Calculated properties

Formula & Symmetry & Case & Theory & Remark & Result \\
\hline
TiSi2C3 & P3m1 & - & PBEsol & - & elastic stiffness coefficient c13 92.10 GPa; elastic stiffness coefficient c33 422.9 GPa; elastic stiffness coefficient c44 32.16 GPa; Hill-averaged Poisson ratio 0.323 \\
Pt3Co3Ru3VTa2 & P-1 & - & PBEsol & - & heat of formation -0.39 eV/atom \\
GaB2N2P & I-4m2 & 6 GPa & r2SCAN & - & ΔV/V -2.608 % \\
GaNi2Pd & P4/mmm & (110) plane strained biaxially by +1.6% & HSEsol & - & average volume per atom 12.7 Å3/atom \\
PtSeBr2 & P2_1/m & - & LDA & - & theoretical direct gap E_g,dir 1.318 eV \\
β-AuSe & C2/m & +1.5% uniaxial strain along [001] & HSE06+D3(BJ) & without LO-TO splitting & highest optical phonon frequency at Γ 237 cm^-1 \\
Ga6N3PAs2 & P31m & - & PBEsol & - & elastic stiffness coefficient c33 225.7 GPa; elastic stiffness coefficient c44 45.07 GPa; Hill-averaged Poisson ratio 0.297; Vickers hardness predicted by an empirical model 7.240 GPa; polycrystalline longitudinal elastic wave velocity v_l 5.508 km s⁻¹; transverse sound velocity v_t of the polycrystalline aggregate 2.962 km s⁻¹ \\
SbGaPAs & R3m & - & PBEsol+D3(BJ) & - & theoretical band gap 0.00 eV \\
BiZn4CsAs2 & P4/mmm & 1.5 GPa & HSE06 & without LO-TO splitting & highest optical phonon frequency at Γ 223 cm^-1 \\
AlGa2InAs4 & Amm2 & -2% uniaxial strain parallel to [100] & r2SCAN & - & lowest zone-center optical phonon frequency (negative if imaginary) 48.77 cm^-1 \\
In2Ag2SSe3 & C2 & - & r2SCAN+rVV10 & - & hole conductivity effective mass (directional harmonic mean) 0.225 m_e \\
wolframite-type scandium tantalate & - & +1% uniaxial strain parallel to [100] & HSE06 & - & theoretical band gap 5.77 eV \\
Ca4As2ClI & R-3m & - & r2SCAN+D3(BJ)-ATM & - & lowest zone-center optical phonon frequency (negative if imaginary) 46.21 cm^-1; relative permittivity ε_r (electronic contribution, averaged over directions) 5.471; n_∞ (orientational average) 2.339; birefringence Δn (n_e − n_o) -0.165 \\
ZnTi4 & I4/mmm & (100) plane strained biaxially by -1.2% & MACE-MPA-0 (machine-learned potential) & - & average volume per atom 16.4 Å3/atom \\
TaVAl & Imma & - & MACE-MPA-0 (machine-learned potential) & - & G_VRH 80.49 GPa; aggregate Young's modulus Y (VRH) 206.7 GPa; Hill-averaged Poisson ratio 0.284; polycrystalline longitudinal elastic wave velocity v_l 5.400 km s⁻¹; transverse sound velocity v_t of the polycrystalline aggregate 2.967 km s⁻¹; Debye temperature from elastic constants 393.5 K \\
Hg2GeSiAs4 & I-4 & -2% uniaxial strain parallel to [001] & SOGGA & - & strain energy E_s 1.457 meV atom⁻¹; axial stress under uniaxial loading (tensile positive) -0.912 GPa \\